First-principles data

formula & space group & case & theory & A$_{iso}$(¹³C) [MHz] & axial component b of the carbon-13 hyperfine tensor (A∥ = a + 2b) [MHz] & Voronoi atomic spin population ρ [electrons] \\
\hline
cubic carbon & Fd$\bar{3}$m, cubic & $\mathrm{Co_{C}}$ center, charge -1, spin 1, about C3v symmetry, nucleus: C with 4 C at 1.53 to 1.55 Å, 3.86 Å from the atom with the most spin, mean of 3 alike & DD-PBE0 on HSE06 geometries & 4.88 & 0.66 & 0.008 \\
3C-SiC & F-43m & vanadium (V, which isn't a vacancy) on Si's site, 3C polytype, charge 0, spin 1/2, about D2d symmetry, nucleus: C with 4 Si at 1.89 Å, 3.61 Å from the atom with the most spin, mean of 8 alike & DFT-HSE06 & 0.17 & 0.47 & 0.000 \\